DFT (r2SCAN) gives S migration by the interstitial mechanism in Ni2Si (Pnma) (remark: not checked against measurements; the small cell strains the interstitial, raising its energy; the small cell strains the saddle, raising its energy; an unconverged hop may be higher) an activation energy for migration along [010] neglecting zero-point energy of 0.17 eV and a ZPE-corrected diffusion barrier along [010] of 0.16 eV.